DFT results

Compound, Symmetry, Functional, Calculated electronic band gap [eV]
barium hexafluorostannate, R-3, HSEsol, 7.21